Computed values

1. Na4SrP2 (R-3m, #166): HSE06 hybrid DFT theoretical least direct gap 1.57 eV
2. HgZnTe2 (I-42d, #122): r2SCAN+rVV10 energy of formation -0.34 eV/atom